First-principles data

At the r2SCAN meta-GGA level, the Si₀.₅Ge₀.₅/amorphous Ti₀.₅₀(Si,Ge)0.50 interface (sample 15) with As in place of Si at site 1 of layer 1 (neighboring atoms: 3 Ge and 1 Si) shows an extra volume due to the impurity atom of 1.94 Å3, a residual energy (dopant removed) of 0.00081 eV and a magnitude of the residual volume change after removing the dopant of 0.036 Å3.
According to r2SCAN (unrelaxed, k points: 2), the Ga_Si defect at film site 1 of Si/a-Ti₀.₅₀Si₀.₅₀ interface sample 6 (coordination environment: 2 Ti, 4 Si) has a segregation energy E_seg from the bulk of -0.73 eV and an n-SBH change of 0.123 eV.